First-principles data

formula  system  method  remark  A_iso(¹⁷⁷Hf) [MHz]  axial part (A∥ − A_iso)/2 of the ¹⁷⁷Hf hyperfine tensor [MHz]
m-HfO2  complex formed by interstitial Li and Y substituting for Hf, charge -1, spin 1/2, about C1 symmetry, nucleus: Hf with 7 O at 2.05 to 2.23 Å, 3.31 Å from the atom with the most spin  PBEsol on HSE06 geometries  hardly checked against measurements for such a metal; this charge is never the stable one; the orbital term is left out, and may be large; the isotropic part lacks core polarization  17.0  -1.08